First-principles data

When SiC (polytype 4H, P63mc) with 3.8×10²⁰ cm⁻³ of In impurities at 0.781% occupancy of the C sublattice (periodic array of neutral dopants, site beside 4 Si (hexagonal), at the undoped r2SCAN lattice, site symmetry 3m, no spin-orbit coupling) is calculated with LAK on r²SCAN geometries (remark: not checked against measurements; another form is close in energy, and other methods may prefer it), the theoretical mean energy of the second-lowest minority-spin In p level in the gap (above the valence band edge) is 1.79 eV, the theoretical bottom of the second-lowest minority-spin In p level in the gap (above the valence band edge) is 1.60 eV, the theoretical top of the second-lowest minority-spin In p level in the gap (above the valence band edge) is 2.00 eV, the filling of the second-lowest minority-spin In p level in the gap is 51 % and the share on In of the second-lowest minority-spin In p level in the gap is 32 %.